First-principles data

## Cd7 Ga8 Hg1 P8 S8 [No. 1]
r²SCANh results
calculated SOC-corrected band gap: 2.13 eV
ρ: 4.75 g/cc
formation energy ΔEcp relative to the most competing phases: 42 meV atom⁻¹

## Ba12 O48 Si1 Sr4 Ti15 [No. 8]
r²SCANh results
calculated SOC-corrected band gap: 3.14 eV
ρ: 5.80 g/cc
formation energy ΔEcp relative to the most competing phases: 29 meV atom⁻¹

## Sn15GeS32 [R-3m]
r²SCANh results
calculated SOC-corrected band gap: 1.99 eV
ρ: 4.28 g/cc
formation energy ΔEcp relative to the most competing phases: 18 meV atom⁻¹

## Ba7CaAs16S32 [P1]
HSEsol results
calculated SOC-corrected band gap: 2.69 eV
ρ: 3.68 g/cc
formation energy ΔEcp relative to the most competing phases: 59 meV atom⁻¹

## Ag8 Ga7 S8 Te8 Y1 [No. 1]
HSEsol results
calculated SOC-corrected band gap: 1.50 eV
ρ: 5.53 g/cc
formation energy ΔEcp relative to the most competing phases: 75 meV atom⁻¹

## Lu15 O16 Sc1 Se8 [No. 8]
r²SCANh results
calculated SOC-corrected band gap: 2.91 eV
ρ: 9.18 g/cc
formation energy ΔEcp relative to the most competing phases: 7 meV atom⁻¹

## PbMg15Zn8Se16S8 [P1]
r²SCANh results
calculated SOC-corrected band gap: 2.68 eV
ρ: 3.74 g/cc
formation energy ΔEcp relative to the most competing phases: 50 meV atom⁻¹

## Ba8 Ge1 O48 Sr8 Ti15 [No. 107]
r²SCANh results
calculated SOC-corrected band gap: 3.14 eV
ρ: 5.68 g/cc
formation energy ΔEcp relative to the most competing phases: 9 meV atom⁻¹

## B1 Ga7 N8 [No. 8]
HSE results
calculated SOC-corrected band gap: 3.39 eV

## Cd7Be8SnO16 [I-4]
r²SCANh results
calculated SOC-corrected band gap: 1.22 eV
ρ: 6.14 g/cc
formation energy ΔEcp relative to the most competing phases: 182 meV atom⁻¹

## Ca7 O40 Sn16 Zn1 [No. 42]
HSE results
calculated SOC-corrected band gap: 3.25 eV
ρ: 5.33 g/cc
formation energy ΔEcp relative to the most competing phases: 81 meV atom⁻¹

## SrMg8Cd7Te4Se12 [P1]
HSEsol results
calculated SOC-corrected band gap: 2.18 eV
ρ: 4.53 g/cc
formation energy ΔEcp relative to the most competing phases: 85 meV atom⁻¹

## Sr8Cu15InO16 [C2/m]
HSE results
calculated SOC-corrected band gap: 1.86 eV
ρ: 5.37 g/cc
formation energy ΔEcp relative to the most competing phases: 82 meV atom⁻¹

## Bi3 O28 Pa1 Y12 [No. 12]
r²SCANh results
calculated SOC-corrected band gap: 3.11 eV
ρ: 6.47 g/cc
formation energy ΔEcp relative to the most competing phases: 34 meV atom⁻¹

## Mg15 N24 Sr1 Ta8 [No. 1]
r²SCANh results
calculated SOC-corrected band gap: 4.03 eV
ρ: 5.76 g/cc
formation energy ΔEcp relative to the most competing phases: 75 meV atom⁻¹

## As4 Be8 Ge7 P12 Si1 [No. 1]
r²SCANh results
calculated SOC-corrected band gap: 1.50 eV
ρ: 3.73 g/cc
formation energy ΔEcp relative to the most competing phases: 6 meV atom⁻¹

## Mg8Zn8Si16SbAs31 [P1]
r²SCANh results
calculated SOC-corrected band gap: 1.83 eV
ρ: 4.16 g/cc
formation energy ΔEcp relative to the most competing phases: 20 meV atom⁻¹

## Cs16NaCu15Se16 [C2/m]
HSEsol results
calculated SOC-corrected band gap: 2.45 eV
ρ: 4.59 g/cc
formation energy ΔEcp relative to the most competing phases: 49 meV atom⁻¹

## Zn24V15SbO64 [Cm]
HSE results
calculated SOC-corrected band gap: 4.32 eV

## Cd1 Mg14 O16 Zn1 [No. 123]
HSE results
calculated SOC-corrected band gap: 4.55 eV
ρ: 4.18 g/cc
formation energy ΔEcp relative to the most competing phases: 38 meV atom⁻¹

## SrHg16Cd15O32 [C2/m]
r²SCANh results
calculated SOC-corrected band gap: 1.90 eV
ρ: 8.75 g/cc
formation energy ΔEcp relative to the most competing phases: 3 meV atom⁻¹

## Cs8 Ge8 La1 Se32 Sm7 [No. 1]
HSEsol results
remark: 4f levels left out
calculated SOC-corrected band gap: 2.47 eV

## Cd1 O40 Pd7 Se16 [No. 2]
HSE06+D3 results
calculated SOC-corrected band gap: 3.03 eV
ρ: 4.97 g/cc
formation energy ΔEcp relative to the most competing phases: 8 meV atom⁻¹

## Sc15In32GaO72 [P3]
HSE results
calculated SOC-corrected band gap: 3.94 eV